DFT results

Task: estimate the PBE0-D3(BJ) on r2SCAN+rVV10 geometries result for one Ar atom in Na₂Si₂O₅ with an amorphous structure (at one cell's bottleneck, in a ring of 2 Na, 4 Si and 6 O atoms, centred 2.13 Å from the nearest atom of the undisturbed glass, closest contact Ar to Na 2.53 Å) (remark: not checked against measurements; a learned potential made the glass; bonds of the glass change).
Answer: barrier to permeation (highest point of the easiest path through the glass, relative to the free gas) 1.75 eV and barrier to diffusion (highest point of the easiest path through the glass, relative to the lowest site) 1.38 eV

Task: estimate the PBE0-D3(BJ) on r2SCAN+rVV10 geometries result for one NO molecule in a-SiO₂ with a low mass density (at one cell's bottleneck, in a ring of 8 Si and 8 O atoms, centred 2.39 Å from the nearest atom of the undisturbed glass, closest contact N to O 2.58 Å) (remark: not checked against measurements; the glass is a bond-switching model; the search can miss sites where the gas takes an electron or reacts).
Answer: barrier to permeation (highest point of the easiest path through the glass, relative to the free gas) 0.40 eV and barrier to diffusion (highest point of the easiest path through the glass, relative to the lowest site) 0.65 eV

Q: What does PBE0-D3(BJ) on r2SCAN+rVV10 geometries give for one NO molecule in TiSi₂O₆ with an amorphous structure (at one cell's bottleneck, in a ring of 2 Ti, 4 Si and 6 O atoms, centred 1.88 Å from the nearest atom of the undisturbed glass, closest contact N to O 2.46 Å) (remark: not checked against measurements; a learned potential made the glass; the search can miss sites where the gas takes an electron or reacts)?
A: The barrier to permeation (highest point of the easiest path through the glass, relative to the free gas) is 0.88 eV.

Task: estimate the r2SCAN on r2SCAN+rVV10 geometries result for one triplet O2 molecule in CaMgSi₂O₆ with an amorphous structure (closest guest–host pair O···Mg at 2.16 Å, in one cell's bottleneck centred 1.91 Å from the nearest atom of the glass without the guest) (remark: not checked against measurements; a learned potential made the glass; bonds of the glass change; the search can miss sites where the gas takes an electron or reacts; what the saddle joins is unconfirmed; one of the path's saddles is unconfirmed, so the barrier may be too low; the top is approximate, as no saddle converged).
Answer: barrier to permeation (highest point of the easiest path through the glass, relative to the free gas) 1.78 eV and barrier to diffusion (highest point of the easiest path through the glass, relative to the lowest site) 1.58 eV